Calculated properties

| Compound | Symmetry | Functional | B_0 [GPa] |
|---|---|---|---|
| monoclinic CrCo₂ | Cm, No. 8 | MACE-MPA-0 (machine-learned potential) | 213 |